tetragonal phosphorus(V) bromide (PBr₅) in P4/nmm, No. 129 was studied in HSE06, where its calculated direct band gap equals 3.10 eV. monoclinic BaPdAl₂O₅ in Pc, No. 7 was studied in r2SCAN, where its calculated direct band gap equals 0.78 eV. Within HSE06, BiMn3O6 in P-1 is found to have a calculated direct band gap of 1.06 eV. triclinic PrB₂O₄Cl in P1̄, No. 2 was studied in r2SCAN+rVV10 (remark: 4f levels left out), where its calculated direct band gap equals 5.73 eV.